crystal & system & theory & remark & result \\
\hline
O vacancy with added NH near the interface of amorphous HfO$_{2}$ on amorphous In$_{3}$GaZn$_{2}$O$_{8}$ & 0.5 Å into the a-In$_{3}$GaZn$_{2}$O$_{8}$ from interface 1 & TASK & one site in one model; the glass itself may hold the carrier; the passivant doesn't stay bonded at the defect; includes a wider rearrangement of the stack; the same calculation in HSE06 missed its lab check & (+4/0) charge transition level above the a-In$_{3}$GaZn$_{2}$O$_{8}$ VBM 0.15 eV \\
W_In-H complex near the a-Al$_{2}$O$_{3}$/a-In$_{3}$GaZn$_{2}$O$_{8}$ interface & 0.3 Å into the a-In$_{3}$GaZn$_{2}$O$_{8}$ from interface 1 & HSE06 & one site in one model; one charge is only metastable; the glass itself may hold the carrier; this method missed its lab check & (+4/+3) charge transition level above the a-In$_{3}$GaZn$_{2}$O$_{8}$ VBM 2.51 eV; (+4/+2) charge transition level above the a-In$_{3}$GaZn$_{2}$O$_{8}$ VBM 2.37 eV \\